Calculated properties

r2SCAN+U predicts that the (121) surface of YVO3 (Pnma) (remark: with the H2O split) has a relative energy of adsorption ΔEad(CO) − ΔEad(H2O) at a surface metal or metalloid ion of 0.99 eV.